Calculated properties

Within WC, neutral interstitial Li in monoclinic Na2HOBr (space group P21/m) (30-atom cell, chemical potentials of the pure elements) (remark: doubtful: it includes the strain energy of another functional's geometry) is found to have a formation energy of 1.23 eV.
Within PBEsol, the (1 0 0) facet of monoclinic ordered In2S1.5Se1.5 (space group C2) (film thickness 9.8 Å) is found to have a surface energy of 0.35 J/m².
RhTeS2 (space group R-3m) was studied in HSE06, where its density of states within about 0.2 eV of the Fermi level equals 0.247 states/eV per atom and its mean Fermi velocity equals 7.213 10⁵ m/s.
BaInP (space group P4/nmm) was studied in PET-OMAD-S (machine-learned potential), where its volume equals 32.0 Å³ per atom.
Within rVV10, I substituting for S (site 2 of 3) in Sb4S3SeTe2 (space group R3m) (8.33% I) is found to have a lattice constant a of 4.272 Å, a lattice constant c of 57.08 Å, a mean distance from the doped site to its 3 nearest neighbours of 3.287 Å and a change in volume per atom of 5.822 %.
Within PBEsol, rhombohedral Pb5Mg2S4Se3 (space group R3m) (remark: doubtful: it relaxed to a cell whose proportions differ from the given one's by over 8%) is found to have a calculated widest gap near the Fermi level of 0.233 eV and a calculated gap between filled and empty levels of 0.233 eV.
A (010) film of Sr2FeTaO6 (about 11 Å thick, with Se for the outermost O) was studied in r2SCAN, where its density of states within about 0.2 eV of the Fermi level equals 0.152 states/eV per atom, its spin polarisation near the Fermi level equals 2.66 % and its largest spin moment on one atom equals 3.989 μB.
Within r2SCAN, orthorhombic Sn2Ge5Se5Te2 (space group Imm2) is found to have a formation energy of -0.16 eV per atom.
A neutral Cu vacancy in tetragonal Al2CuCo3 (space group P4mm) (supercell of 24 atoms) was studied in PBEsol, where its density of states within about 0.4 eV of the Fermi level equals 0.928 states/eV per atom, its spin polarisation near the Fermi level equals -22.98 %, its net spin moment of the cell equals 9.22 μB and its largest spin moment on one atom equals 1.389 μB.
Within r2SCAN, substitutional As on the Ge site in hexagonal Mn2Ge (space group P63/mmc) (doped with 25% arsenic) is found to have a density of states within about 0.4 eV of the Fermi level of 0.529 states/eV per atom, a spin polarisation near the Fermi level of -16.78 %, a net spin moment of the cell of 26.15 μB and a largest spin moment on one atom of 3.560 μB.
Within HSE06, substitutional Si on the Ga site (8-fold site) in monoclinic Ga9Ir2Y3 (space group C2/m) (on 1 of 18 sublattice sites) is found to have a density of states within about 0.4 eV of the Fermi level of 0.202 states/eV per atom.
The (10-11) facet of rhombohedral Co6Nb6Ta (space group R-3m) (film thickness 8.4 Å) was studied in PET-OMat-S (machine-learned potential), where its surface energy equals 2.55 J/m².